Calculated properties

We ran LAK on r²SCAN geometries on an O atom (bonded to 1 In and 2 Ga at 1.90 to 2.11 Å) in non-crystalline InGaZnO4 formed by cooling at 3 kelvin per picosecond (melt-quench model no. 1, without defects) (remark: such values missed their lab check; a learned potential made the glass) and found that its quadrupole coupling C_Q of ¹⁷O is 3.80 MHz.